First-principles data

compound	case	theory	remark	outward kinetic energy left to the O once it has escaped (estimated after a recoil of 11.28 eV) [eV]	outward kinetic energy left to the O once it has escaped (estimated after a recoil of 13.44 eV) [eV]
SiO$_{2}$(101) (α-cristobalite) with a surface Cl density of 4.9 nm⁻²	recoil ejection of O from the surface, kick along the outward normal to the O atom, which has 2 O-Si bonds to the surface and lies 1.87 Å below the highest atom, 1.63 nm² cell at 0 K	r2SCAN molecular dynamics	not checked against measurements	0.19	2.92